DFT results

formula & symmetry & case & theory & remark & result \\
\hline
Y2Co2Ga & Cmmm & (100) surface plane, thickness t = 3.7 Å & GGA-PBEsol & - & D(E) averaged from about 0.2 eV below to about 0.2 eV above E_F 0.854 states/eV per atom; spin polarization near the Fermi level -8.03 %; largest atomic spin magnetic moment 0.412 μB \\
LaGaAl3 & I4mm & (100) surface plane, thickness t = 8.5 Å & DFT-LDA & - & D(E) averaged from about 0.2 eV below to about 0.2 eV above E_F 0.470 states/eV per atom \\
Mo2CoNi2Si4 & P-3m1 & (10-10) surface, 13.0 Å film & DFT-LDA & - & D(E) averaged from about 0.2 eV below to about 0.2 eV above E_F 0.777 states/eV per atom \\
L12 TbTl3 & - & (111) surface plane, thickness t = 5.4 Å & r²SCAN & not the ground state; doubtful: the average over energy may be far from the value at the Fermi level itself, and can even change the other way & D(E) averaged from about 0.2 eV below to about 0.2 eV above E_F 1.513 states/eV per atom \\
TiPt3Si6 & P3m1 & (11-20) surface plane, thickness t = 7.6 Å & v2-sregTM & - & D(E) averaged from about 0.2 eV below to about 0.2 eV above E_F 0.447 states/eV per atom \\
AgAuPdSn & P3m1 & (11-20) surface plane, thickness t = 4.6 Å & TM & doubtful & D(E) averaged from about 0.2 eV below to about 0.2 eV above E_F 0.398 states/eV per atom \\
Ni2AuInSb & P3m1 & - & GGA-PBEsol & - & D(E) averaged from about 0.2 eV below to about 0.2 eV above E_F 0.407 states/eV per atom; modulus of rigidity (Hill average) 45.02 GPa; Young's modulus E in the Hill approximation 121.2 GPa; stiffness matrix element C11 194.8 GPa; stiffness matrix element C12 121.0 GPa; stiffness matrix element C13 86.81 GPa \\
Lu2SnCl2 & P-3m1 & sheet, 2 layers & r²SCAN+D3(BJ) & - & D(E) averaged from about 0.2 eV below to about 0.2 eV above E_F 0.177 states/eV per atom \\